DFT results

According to GGA-PBE, the (001) surface of tetragonal indium (In) (I4/mmm) (t_film = 4.6 Å) has a surface formation energy of 0.45 J/m². Experiment gives In (I4/mmm) a mean surface energy of 0.63 J/m² (generally measured just below melting point).
At the r2SCAN meta-GGA level, the (101) surface of tetragonal titanium diantimonide (TiSb2) (I4/mcm) (t_film = 4.3 Å) shows a surface formation energy of 0.90 J/m².
At the GGA-PBEsol level, the (010) surface of monoclinic Li3AlGa2S3Se3 (Cm) (t_film = 16.5 Å) shows a surface formation energy of 0.39 J/m².
At the GGA-PBEsol level, the (001) surface of monoclinic Ta3Nb2 (C2/m) (t_film = 10.3 Å) (remark: doubtful: it includes the strain energy of another functional's geometry) shows a surface formation energy of 2.77 J/m².
According to MACE-MPA-0 (machine-learned potential), the (100) surface of orthorhombic ruthenium diboride (RuB2) (Pmmn) (t_film = 7.1 Å) has a surface formation energy of 2.41 J/m².
According to GGA-PBEsol, the (001) surface of tetragonal Ru2Al3 (I4/mmm) (t_film = 14.2 Å) has a surface formation energy of 1.45 J/m².
At the DFT-LDA level, the (10-10) surface of nickeline (nickel arsenide) (t_film = 9.5 Å) (remark: doubtful: it includes the strain energy of another functional's geometry) shows a surface formation energy of 1.10 J/m².
According to SevenNet-l3i5 (machine-learned potential), the (110) surface of B2 ScAl (Pm-3m) (21.3 Å film) has a surface formation energy of 1.06 J/m².